- InGaZnO4 in the amorphous phase, O atom (bonded to 2 In, 1 Ga and 1 Zn; 3.86 Å from the defect) at interstitial H (charge -1; as a hydroxyl; nearest metals Zn at 2.4 Å, Zn at 2.5 Å, In at 2.6 Å, Zn at 3.0 Å and Ga at 3.4 Å): DFT (r2SCAN) (remark: not checked against measurements; a learned potential made the glass; metals trap two of the electrons, and in HSE06 such forms are almost never as stable as charge +1; without the cell's charged background, about 0.2 eV higher per unit of positive charge; with the core hole its sign may differ) O 1s binding energy shift in the initial-state approximation, relative to the O mean in the pristine film 0.07 eV, O 1s BE shift (initial state only, same atom, defective minus pristine) -0.41 eV